We ran r²SCAN+rVV10 on the reaction Hf-N + H2 → Hf-H + H-N of one molecule with one Hf-N bond in Hf2Si2O5N2 (amorphous) (at one 2.05 Å bond picked for a low transition state, with the attacked Hf bonded to 4 O and 1 N, and the leaving N to 1 Si and 2 Hf at angles of 99° and 122° to the bond, before the molecule comes) (remark: a learned potential made the glass) and found that its QTAIM charge of the attacked Hf center is 2.61 e and its AIM charge on the departing nitrogen atom is -1.95 e. When the point defect Os(Al) in w-aluminum nitride (spin magnetic moments of 2 and 1 μB in charge states +3 and +2, respectively) is calculated with DFT-r2SCAN, the ΔQ in the one-dimensional configuration coordinate diagram (+3/+2) is 1.77 amu^½ Å and the maximum atomic displacement between charge states +3 and +2 is 0.11 angstrom.